Calculated properties

Crystal, System, Theory, Remark, E_vac − E_CBM [eV]
Sn3S2Se4, "two-dimensional structure, +0.8% in-plane biaxial strain", optB88-vdW, doubtful, 5.46
ordered In0.5Ga0.5Se, two-dimensional structure, DFT (PBEsol), doubtful, 4.39
HfSSe, two-dimensional structure, DFT-LDA, -, 5.30
Bi2ZnTe4, two-dimensional structure, HSE06 hybrid DFT, -, 4.32
PtSnS4, "two-dimensional structure, +2% in-plane biaxial strain", HSE06@PBE, -, 4.69
ordered W0.5Mo0.5S2, two-dimensional structure, r2SCAN meta-GGA, -, 4.27
BiSbSe3, two-dimensional structure, DFT (PBEsol), -, 5.01
ordered PtSe0.25S1.75, "two-dimensional structure, +0.5% in-plane biaxial strain", HSE06@PBE, doubtful, 4.44
ordered Sb2S1.5Se1.5, two-dimensional structure, DFT (PBEsol), doubtful, 4.52
SnSe2, "sheet, +1.5% biaxial strain in its plane", r2SCAN meta-GGA, -, 5.32
Ge2NCl, "two-dimensional structure, -1% in-plane biaxial strain", DFT-LDA, -, 4.38
Ga3TeS2, "two-dimensional structure, uniaxially strained in-plane by +3%, normal to a shortest lattice vector, remaining dimensions unchanged", HSE06@PBE, -, 3.92
AlN, sheet, PBEsol+D3(BJ), -, 2.43
GeS, "sheet, on the lattice of GeSe", vdW-DF-C09, -, 3.60
ordered In0.5Ga0.5S, "two-dimensional structure, -3% in-plane biaxial strain", PBEsol+SOC, doubtful, 4.28
ordered Hf0.8Zr0.2Se2, two-dimensional structure, DFT (PBEsol), -, 5.09